Crystal & Symmetry & Case & Theory & Calculated E$_g$ [eV] \\
\hline
Au2 P1 Rb1 Se4 & I222 & (001) facet, 13.1 Å film & DFT-LDA & 0.98 \\
Ge3 Se1 Sn2 Te4 & R3m & (11-20) facet, 8.7 Å film & HSE06 hybrid DFT & 1.18 \\